Q: What does r²SCAN+rVV10 give for the etch step (*N)2SnF2 + HF(g) + H2O(g) → (*N)SnF3···*NH + H2O(g) (HF adding across the Sn-N back bond, with H2O as the proton's relay; once the site has reacted with 1 HF; Sn in place of the reacting Si atom; the site also has a dative bond to *NH2) on β-Si3N4(0001) with 6.0 NH2 and 6.0 NH per nm² (1.50 nm² cell)?
A: The length of the new Sn-F bond in the product is 2.04 Å and the length of the new N-H bond in the product is 1.03 Å.

Q: What does r²SCAN+rVV10 give for the etch step (*Si)2SnF2 + HF(g) → (*Si)SnF3 + *SiH (HF breaking the Sn-Si back bond; once the site has reacted with 1 F2; Sn in place of the reacting Si atom) on Si(100)-(2×1), with one F on each dimer atom (1.18 nm² cell)?
A: The length of the new Sn-F bond in the product is 1.90 Å and the length of the new Si-H bond in the product is 1.49 Å.